Crystal	Symmetry	Functional	Remark	ΔE$_{mix}$ vs. P2/m Cs$_{4}$AuBr$_{2}$Cl and P2/m Cs$_{4}$AuI$_{2}$Cl [meV/atom]
monoclinic Cs$_{4}$AuIBrCl	P2/m	rSCAN	doubtful: it includes the strain energy of another functional's geometry	-0.138